Simulation summary

r2SCAN0+SOC predicts that rhombohedral MgHgZn₂S₄ (R3m) has a calculated smallest direct gap of 2.914 eV.